Calculated properties

[HSE06//r²SCAN+rVV10] pristine monoclinic WO3(001) slab after swapping 5.5 O atoms per nm² for 2 Br atoms each, removal of one surface atom as WO2Br2(g), A = 1.08 nm² per surface cell (remark: not checked against measurements; a rebuilt layer, which a real surface needn't reach; an upper bound): ΔE_removal at the most favorable site found, with any ligands drawn from the surface = 0.43 eV
[r²SCAN on r²SCAN+rVV10 geometries] bare CoSi2(111) slab whose topmost trilayer is Si–Co–Si, Cl atom (bonded to Ga, and to Si of the surface; one of 2 alike) of intact adsorbed GaCl3, θ = 0.91 nm⁻² (remark: partly dissociated, with a bond stretched by over 18%; at best metastable, as a reacted form is lower): ground-state Bader charge of Cl = -0.69 e, Q_Bader of Cl (final state, incl. core-hole charge) = -0.07 e, increase in the adsorbate's Bader electron population with the core hole (an overestimate of the charge transfer) = 0.49
[r²SCAN+rVV10 with HSE06 band edges] cubic Mg3CdTe4 (P-43m), arsenic substitutional on cadmium, alloy with ordered site occupancies (remark: spin-orbit coupling matters here, and is left out; the host's gap may be too narrow): trap level E_t − E_v (+/0) = 1.62 eV, trap depth E_c − E_t (+/0) = 1.13 eV, trap level E_t − E_v (0/-) = 2.05 eV, trap depth E_c − E_t (0/-) = 0.70 eV
[rev-vdW-DF2] reaction NH3* + O* -> NH2* + OH* on silicon-terminated ZrSi2(021) (axis order c < a < b) (remark: not checked against measurements): surface reaction energy ΔE, each adsorbate in its own cell = -0.47 eV
[HSE06 hybrid DFT] Dy2O3 (Ia-3), interstitial Ti (remark: a lower state may be missing; this method missed its lab check on levels): photoluminescence linewidth at room temperature for recombination of a valence-band hole with the defect in charge state +2 = 0.70 eV
[r²SCAN on HSE06 geometries] rutile TiO2 (P4_2/mnm), palladium substitutional on titanium, charge -1, spin 1/2, about D2h symmetry, nucleus: O with 2 Ti at 1.86 to 1.87 Å and 1 Pd at 2.11 Å, 2.11 Å from the atom with the most spin, mean of 2 alike: ¹⁷O quadrupolar coupling constant C_Q = -3.39 MHz, N↑ − N↓ in the atom's Voronoi cell = 0.074 electrons
[RPBE//rev-vdW-DF2] reaction Mo((CH3)3CN)2(N(CH3)2)2* → Mo((CH3)3CN)2(CH3NCH2)(N(CH3)2)* + H* on Si-terminated tetragonal MoSi2(112) precovered with 2.4 N(CH3)2 per nm², lateral cell area: 1.65 nm²: E_TS relative to the gas-phase reactant = 4.57 eV
[r²SCAN+rVV10] single adatom of W on Mo(110) with one quarter of its top-layer sites taken by Zn (remark: the added element's arrangement is assumed): nearest-neighbour distance to Mo at the saddle point for the most facile hop = 2.25 Å, height h at the TS of the most favorable hop, above the top atom of the clean surface = 1.62 Å, QTAIM (Bader) charge at the saddle point of the lowest-barrier hop = -0.12 e, magnitude of the adatom's Hirshfeld spin moment at the transition state of the lowest-barrier hop = 0.68 μ_B
[optB86b-vdW on r²SCAN geometries] Nb4N3 (I4/mmm), Ca migration by the vacancy mechanism, on Nb's site, paired with a vacancy of Nb (remark: not checked against measurements): solute–vacancy binding energy (positive = attractive) = 0.04 eV
[r2SCAN meta-GGA] an O vacancy holding one H in amorphous Sn-Zn oxide (Sn:Zn = 1:2), charge +1, with H bonded to Zn at 1.62 Å, Zn at 1.66 Å, and 2.66 Å from the nearest O (remark: a learned potential made the glass; this method's wavenumbers just missed their lab check): highest H vibrational frequency in the harmonic approximation = 1762 cm⁻¹, Bader charge of H = -0.43 e
[DFT (PBEsol)] bare monoclinic HfO2(-111), band of the Si-O stretch of O bonded to two Hf and Si (mixed with the symmetric N-C stretch of CH3 bonded to N; one mode per cell) at the reacting site after the step SiMe2(NMe2)2 → SiMe2(NMe2)* + NMe2*, 1.3 nm² cell (remark: not checked against measurements; the product may have lower forms): IR intensity per cell from the dynamic dipole normal to the surface = 8.1 km/mol
[CCSD(T)//ωB97X-D3(BJ)] gaseous MoCl(NCMe), name: (acetonitrile)chloromolybdenum (remark: not checked against measurements): anion vertical detachment energy (after anion rearrangement) = 1.91 eV
[HSE06 hybrid DFT] Si on Ga's site near the interface of amorphous Al2O3 on amorphous InGaZnO4, 0.3 Å into the amorphous InGaZnO4 from interface 2, at a site bonded to 5 O (remark: one site in one model; a metastable level; involves a charge at which the stack's own anions bond to each other; not converged with the cell's size; an unsure charge correction; this method missed its lab check; includes rebonding): mass-weighted displacement ΔQ between charge states +3 and +2 = 17.5 amu^½ Å
[r²SCAN+rVV10] hydroxylated m-ZrO2(-111) surface with 4.5 nm⁻² of bridging OH, reaction O-H* + AlEt3 → O-AlEt2* + C2H6 (first ligand exchange), lateral cell size 1.33 nm²: TS bond length of the new H-C bond = 1.58 Å, TS bond length of the new Al-O bond = 1.88 Å, TS bond length of the scissile O-H bond = 1.09 Å, TS bond length of the scissile Al-C bond = 2.23 Å, lower bound on the magnitude of the TS imaginary frequency = 744 cm⁻¹
[harmonic transition-state theory on RPBE//rev-vdW-DF2] Al(CH3)(ads) → Al(ads) + CH3(ads) on RuAl(110) with mixed Al/Ru termination: log10 k_fwd (s⁻¹) at 200 °C = -0.9, log10 k_fwd (s⁻¹) at 300 °C = 1.3, log10 k_fwd (s⁻¹) at 400 °C = 2.9, log10 of the reverse reaction rate per site in s⁻¹ at unit coverages and 300 °C = 9.0
[r2SCAN meta-GGA] Sn-substituted Pca2₁ ZrO2, 6.25% of cation sites, (111)-oriented film at 0% biaxial strain, single Zr30Sn2O64 special quasirandom structure (remark: not checked against measurements): a-axis lattice constant = 5.300 Å, cell parameter b = 5.063 Å, c lattice parameter = 5.095 Å
[r2SCAN meta-GGA] W (Im-3m), ordered alloy with Re on 1 of 16 W sites, neutral W15Re cell of symmetry Pm-3m, in tension along [100], other stresses relaxed: ε_trans (⊥ load, ⊥ [010]) at ε_axial = +13.6% = -4.0 %, ε_trans (⊥ load, ⊥ [010]) at ε_axial = +15% = -4.5 %, ε_trans (⊥ load, ⊥ [010]) at ε_axial = +17.5% = -5.5 %
[r2SCAN meta-GGA] amorphous indium gallium zinc oxide with an atomic ratio of In:Ga:Zn = 4:1:1, O atom (bonded to 1 In and 3 Zn; 3.38 Å from the defect) at an O vacancy with one H 4.2 Å away (charge -1; as H on metal; the missing O was bonded to 1 In and 2 Ga; the metals nearest to the vacant site are Zn at 1.7 Å, In at 1.8 Å, In at 2.3 Å, In at 2.4 Å and Ga at 3.5 Å) (remark: not checked against measurements; a learned potential made the glass; metals trap two of the electrons, and in HSE06 such forms are almost never as stable as charge +1; without the cell's charged background, about 0.2 eV higher per unit of positive charge; with the core hole its sign may differ): initial-state O 1s core-level binding energy shift relative to the O average in the defect-free film = 0.22 eV, O 1s binding energy shift in the initial-state approximation, relative to the same atom without the defect = -0.22 eV
[r2SCAN meta-GGA] Be on Ti's site in amorphous TiN, mean over sites (remark: not checked against measurements; a learned potential made the glass; only 1 site gave a value; sites were chosen for an easy hop of the host's atom): migration energy for exchange with a neighbouring Ti vacancy = 0.33 eV, vacancy-hop activation energy relative to Ti self-diffusion (migration barrier difference minus binding energy) = -0.75 eV
[r²SCAN+rVV10] Ta_3 cluster adsorbed on Pt(111) (remark: this method missed its lab check; reactions weren't searched for, so a lower one may exist): ΔE (surface-bond-breaking vs lowest-energy intact configuration) = -4.02 eV
[HSE06 ΔSCF on r²SCAN+rVV10 geometries] α-cristobalite SiO2(101) surface with 4.9 single silanol groups per nm², C atom (in C8H24N4O3Ta; bonded to 2 H, N and O) of the adsorbed product of the step O-Ta(NMe2)4* + O3 → O-Ta(NMe2)3(NMeCH2-OOOH)* (earlier: Ta(NMe2)5 binds at O-H and loses NMe2 as HNMe2), θ = 0.61 nm⁻² (remark: not checked against measurements; the product may have lower forms): C 1s BE shift, ref. C bonded to 3 H and N in gaseous Ta(NMe2)5 = 1.71 eV
[r2SCAN meta-GGA] amorphous indium gallium zinc oxide with an atomic ratio of In:Ga:Zn = 1:3:6, O atom (bonded to 1 In, 1 Ga and 1 Zn; 2.88 Å from the defect) at an O vacancy (charge +2; the missing O was bonded to 1 Ga and 3 Zn; nearest metals Zn at 2.0 Å, Zn at 2.1 Å, Zn at 2.1 Å, Ga at 2.5 Å and Zn at 3.2 Å) (remark: not checked against measurements; a learned potential made the glass; without the cell's charged background, about 0.2 eV higher per unit of positive charge; with the core hole its sign may differ): initial-state O 1s core-level binding energy shift relative to the O average in the defect-free film = -0.07 eV, O 1s binding energy shift in the initial-state approximation, relative to the same atom without the defect = 0.17 eV
[r2SCAN meta-GGA] Si(100)-(2×1), with one H on each dimer atom, one impact of a neutral 50 eV Ar atom, incident at 75° from the normal, on a line that passes 1.61 Å from H 1.4 Å above the top and 0.75 Å from H 1.4 Å above the top, slab at 0 K (remark: not checked against measurements; one trajectory, not a mean): post-impact energy of the relaxed slab and all species leaving it, kinetic energy excluded, with respect to the original slab and the isolated projectile = 2.81 eV
[RPBE//rev-vdW-DF2] the reaction Ru(hfac)2(CO)2* → Ru(CF3C(O)CC(CF3)O)(hfac)(CO)2* + H* on Ru(0001) precovered with 5.0 O per nm², 1.59 nm² cell, hfac: hexafluoroacetylacetonate (remark: the barrier may be too high, as the path starts above the reactants' lowest state): difference in gas-referenced transition-state energy between the covered and clean surfaces (covered − clean) = 1.73 eV